Formula & Space group & Case & Functional & Result \\
\hline
monoclinic Mg$_8$In$_3$(001) surface & C2/m & 11.1 Å thick film & DFT-LDA & computed band gap 0.00 eV \\
rhombohedral LaH$_2$I & R$\bar{3}$m & - & DFT-LDA & average electron effective mass 2.00 m0 \\
Sc4RhInGa2 & R-3m & (11-20) surface, 9.5 Å film & DFT (PBEsol) & N(E) within ~0.2 eV of E$_F$ 0.759 states/eV per atom \\
orthorhombic TaW$_3$S$_8$ & Imm2 & P-on-S substitution (site 4 of 4), 1 in every 16 substituted & r2SCAN+D3(BJ) & N(E) within ~0.4 eV of E$_F$ 0.248 states/eV per atom \\
Pd8Si2P & C2/m & - & DFT (PBEsol) & volume 14.0 Å³/atom \\
cubic MgYAuCu(110) surface & F$\bar{4}$3m & 7.1 Å thick film & DFT (PBEsol) & surface energy σ 1.12 J m⁻² \\
tetragonal Y$_2$CoZn & P4/mmm & neutral antisite Y on the Zn sublattice, 32-site supercell & DFT (PBEsol) & N(E) within ~0.4 eV of E$_F$ 0.797 states/eV per atom; degree of spin polarisation around E$_F$ -8.04 %; total magnetic moment per cell 3.968 μB; largest local magnetic moment (spin contribution) 0.761 μB \\
rhombohedral Fe$_2$Co$_3$(0001) surface & R$\bar{3}$m & 12.1 Å thick film & DFT (PBEsol) & E$_{vac}$ − E$_F$ 4.41 eV \\